First-principles data

Q: What does DFT (LDA) give for Hf₂RhCu [P4/mmm]?
A: The density of electronic states g(E) within roughly 0.2 eV on either side of the Fermi level is 0.985 states/eV per atom and the average Fermi velocity is 3.474 10⁵ m/s.

Task: estimate the DFT-r2SCAN result for LaHfGe [P4/nmm].
Answer: cell volume per atom 25.2 Å³/atom